DFT results

According to r2SCAN+rVV10//rev-vdW-DF2, O-precovered Mo(110) (6.2 O per nm²) with adsorbed CH (supercell area of 1.12 nm²) (remark: the same calculation in rev-vdW-DF2 missed its lab check on clean surfaces) has a formation energy w.r.t. CH4(g) + H2(g) of 0.56 eV and a change in adsorbate binding energy from the clean surface (positive = weakened, negative = strengthened) of 0.40 eV.
At the RPBE//r2SCAN+rVV10 level, the reaction Ga(CH3)* + 2 F* → Ga vacancy + GaF2(CH3)(g) at a top Ga atom (originally bonded to 5 F) on GaF3 in the amorphous phase (1.39 nm² supercell) (remark: not checked against measurements; one site of one small amorphous model) shows a desorption energy of the etching product of 1.87 eV.